Computed values

With AM05, we obtain for the (001) surface of CaZnSn (space group Pnma) (4.0 Å film) a computed electronic band gap of 0.5 eV.